wurtzite ZnS with Mg on 8.33% of the cation sites (stress-free, one quasi-random Zn44Mg4S48 cell) was studied in LDA (remark: the same calculation in HSE06 missed its lab check), where its computed E_g (counting any defect levels) equals 2.26 eV.
Within RPBE, S in fcc Cu at the Σ = 11 symmetric tilt boundary, GB plane (113), rotation axis [1-10] (one impurity atom per 0.85 nm²) (remark: only its sign in r2SCAN was checked against measurements) is found to have a change in Griffith work of interfacial separation per solute atom (Rice-Wang, negative if embrittling), solute kept at the site where cleavage finds it of -1.52 eV.
the gas-phase reaction RuO4 + Si(OOH)(OSiH3)3 → RuO3(OOSi(OSiH3)3)(OH) (second reactant: a molecular model of a hydroperoxide; surface modeled: silica) was studied in r2SCAN-D4//ωB97X-D3(BJ) (remark: not checked against measurements; a species has a lower, rearranged form), where its enthalpy change of the reaction at 298 K equals 38.2 kJ/mol.
Within HSE06 on r2SCAN geometries, an O atom (bonded to 3 In; 3.49 Å from the defect) at interstitial H (charge +1; as a hydroxyl; nearest metals Ga at 2.3 Å, Zn at 2.5 Å, In at 2.7 Å, Ga at 2.7 Å and Zn at 2.8 Å) in amorphous oxide with a metal composition of In:Ga:Zn = 2:1:1 (remark: such values missed their lab check; a learned potential made the glass) is found to have a C_Q(¹⁷O) of 4.89 MHz.
Within a mean-field microkinetic model on rev-vdW-DF2 (worse than guessing on published processes), thermal ALD of RuAl on Al-terminated RuAl(100) from Ru(chd)(CO)3, then Al(CH3)2Cl, then H2 (doses: 10 Pa for 2 s then 100 Pa for 10 s then 100 Pa for 10 s, with 5 s purges, chd: 1,3-cyclohexadiene) (remark: this model missed its lab check; growth from the precursor alone may be false; the model has no sink for the precursor's carbon, so any that stays limits growth; self-limited growth, off the film's composition, with solid C favoured) is found to have a net GPC (Al, 400 °C) of 0.71 atoms/nm² and a net GPC (Ru, 400 °C) of 0.28 atoms/nm².
the reactant complex of the gas-phase ligand exchange Ir(acac)(CO)2 + BH3 → IrH(CO)2 + BH2OC(CH3)(CHC(CH3)(O)) (singlet; acac: acetylacetonate) was studied in ωB97X-D3(BJ), where its entropy change from the isolated reactants at 298 K and 1 bar equals -133.8 J/(mol K), its bond length d_Ir–B of the additional bond between the two reacting species equals 2.35 Å, its Mayer bond order of the additional Ir–B bond between the two reactants equals 0.47 and its net Hirshfeld charge on the first reactant moiety equals 0.35 e.
Within r2SCAN on HSE06 geometries, the zirconium vacancy in monoclinic ZrO2 (charge -1, spin 1/2, about C1 symmetry, nucleus: O with 3 Zr at 2.06 to 2.11 Å, 2.89 Å from the atom with the most spin) (remark: the state is in doubt) is found to have a ¹⁷O quadrupolar coupling constant C_Q of 0.79 MHz and a Voronoi spin population of the atom of 0.016 electrons.
Within PBEsol ΔSCF on r2SCAN+rVV10 geometries, a surface Ti atom (bonded to 2 O and 3 N, and to O of the adsorbate; 1.2 Å below the adsorbate-free surface's top heavy atom; one of 2 alike) beside reacted O3 (split into O (on Ti) and O2 (on Ti)) on O-terminated TiN(111) (1 ML of O on the sites of the next N layer, with H on one third of the O atoms) (surface coverage 1.08 nm⁻²) (remark: its lab check passed, but had no case like this; an idealized termination; its calibration, in a metal, may not carry over; other products may be lower) is found to have a Ti 2p3/2 BE (vs. E_F, one-point calibration to experiment) of 455.06 eV.
Within r²SCAN, an interfacial Si dangling bond (O₂Si back-bonds) at the Si(001)/SiO2 interface, structural model 2 (0.9 Å into the amorphous SiO2 from interface 1, total charge 0, reaction: Si-H → bare Si + H on a nearby anion) (remark: one path at one site in one model; the same calculation in HSE06 missed its lab check) is found to have a reaction energy, ΔE of 2.61 eV.
Within r2SCAN+rVV10, CH2 adsorbed on bare Ir(111) (coverage 0.98 per nm², reacted: split into CH (on Ir) and H (on Ir), 1 C-H bond opened) (remark: this method missed its lab check; other products may be lower) is found to have a reactive adsorption energy from the gas (negative if exothermic) of -4.93 eV.
Within RPBE on r2SCAN+rVV10 geometries, one Ir atom on a suspended graphene membrane with two adjacent carbon atoms missing (remark: not checked against measurements; leaving the opening costs more) is found to have a trans-sheet penetration energy barrier measured from the as-landed position of 0.96 eV.
The reaction Ge (adatom) + Ga (top layer) → Ge (top layer) + Ga (adatom) (incorporation of an adatom) on clean GaN(10-10) surface (periodic surface cell, 1.32 nm²) was studied in r2SCAN+rVV10, where its average Ge-surface bond length for an adsorbed Ge atom equals 2.29 Å and its average Ge–host bond length for Ge in the top layer equals 2.21 Å.
Within ωB97X-D3(BJ), gaseous Al(hfac)⁻ (doublet, anion of: (hexafluoroacetylacetonato)aluminium) is found to have an Al(center)–O(ligand) distance of 1.844 Å and an angle subtended at Al by two O atoms of 94 °.
Within transition-state theory on ωB97M-V//r2SCAN+rVV10, the reaction O-[C4H12NSi]* + Ta(NMe2)5 → O-Ta(NMe2)4* + [C4H12NSi]NMe2 (Ta(NMe2)5 = pentakis(dimethylamido)tantalum) at a full inhibitor layer of bis(dimethylamino)dimethylsilane (bound by SiMe2(NMe2)2 + H* → SiC4H12N* + C2H7N; 0.7 per nm²) on SiOCH model surface of methylated a-SiO2 (2.8 Si-CH3/nm², 1.4 OH/nm²) (1.45 nm² periodic slab, gas held at 10 Pa) (remark: not checked against measurements; a higher saddle may lie on the way; from a constrained structure, not a true saddle; one patch of a glass that a learned potential made; the slab may have a lower form; with estimated vibrations) is found to have a log10 of the surface reaction rate constant relative to the adsorbed state, k in s⁻¹, T = 250 °C of -15.0.
Ge on N's site in wurtzite AlN (P63mc) (charge +2, spin 3/2, about C3v symmetry, nucleus: N with 4 Al at 1.84 to 1.90 Å, 3.37 Å from the atom with the most spin, mean of 3 alike) was studied in HSE06, where its local p-channel spin population (PAW-sphere projection) equals 0.032 electrons.
The ligand transfer Cl* + Hhfac → hfac* + HCl, which hands hfac to a top Mg atom (originally bonded to 5 Cl) on MgCl2(10-14) (1.56 nm² cell) was studied in RPBE//r2SCAN+rVV10 (remark: not checked against measurements), where its ΔE_ads before reaction (negative if bound) equals 0.18 eV, its ΔE_r from isolated reactants to desorbed products equals 0.57 eV, its reaction energy from the separated reactants to the adsorbed products, before desorption equals 0.67 eV and its desorption energy of the volatile product equals -0.10 eV.